formula; space group; system; theory; remark; result
monoclinic NiSn2P3; Cm; -; AM05; -; density of states within about 0.4 eV of the Fermi level 0.286 states/eV per atom
BaSr2CaTe4; P2/m; -; WC; -; volume 36 Å³/atom
orthorhombic CdHg4SeTe4; Imm2; -; r2SCANh; -; volume 34 Å³/atom
monoclinic CdMnSe2; Cm; biaxially strained by -1.6% in the (001) plane; PBEsol; doubtful; hole mass (harmonic mean over directions) 0.408 m_e
LiAgAl2Sn2Se8; Imm2; +1.5% uniaxial strain along [001]; LDA; -; "onset of strong absorption (10 per μm) 2.023 eV; reflectance at 589 nm 29.91 %; refractive index at 589 nm 3.332; extinction coefficient at 589 nm 0.502; refractive index at 193 nm 1.591; extinction coefficient at 193 nm 2.040"
monoclinic C2H6Cd; P21/c; pressure: 6 GPa; HSE06+D3(BJ); -; theoretical smallest direct gap 5.026 eV
rhombohedral ScGeSbSe4; R3m; biaxially strained by +0.8% in the (0001) plane; r2SCAN+rVV10; -; volume 25 Å³/atom
Rb2NaFeH6; P-3m1; -; PBEsol; -; "density 2.534 g/cm³; mean distance to the nearest neighbour 1.915 Å; lattice constant a 5.913 Å; lattice constant c 5.538 Å; mean distance from the Fe site to its 6 nearest neighbours 1.607 Å"
MnAu2Ag6; P-1; -; HISS; -; theoretical band gap 0.0 eV
tetragonal Sc3Ga; I4/mmm; -; r2SCAN; -; "density 4.001 g/cm³; mean distance to the nearest neighbour 2.974 Å; lattice constant a 4.206 Å; lattice constant c 9.602 Å; shortest distance from Ga to another atom 2.974 Å"
CoNi5; P2/m; +0.5% biaxial strain in the (100) plane; PBEsol; -; "lattice constant a 4.231 Å; lattice constant b 2.452 Å; lattice constant c 6.032 Å; density 9.350 g/cm³; mean distance to the nearest neighbour 2.441 Å; shortest distance from Co to its first shell of neighbours 2.443 Å"
tetragonal Au5Zn3; P4/mmm; -; r2SCAN+D4; -; volume 16 Å³/atom